DFT results

With HISS, we obtain for an O vacancy with 2 N in place of 2 O beside it near the interface of amorphous HfO2 on amorphous In2O3 (0.6 Å into the amorphous In2O3 from interface 1) (remark: one site in one model; one charge is only metastable; the glass itself may hold the carrier; the same calculation in HSE06 missed its lab check) a (-1/-2) charge transition level above the a-In₂O₃ VBM of 3.53 eV.